Simulation summary

VCr2Rh9 [P-3m1] by PBEsol → computed bandgap 0.0 eV
W8Hg [I4/mmm], uniaxial strain ∥ [001]: +3.6% by PBEsol (remark: without LO-TO splitting) → highest-frequency Γ mode without LO–TO splitting 210 1/cm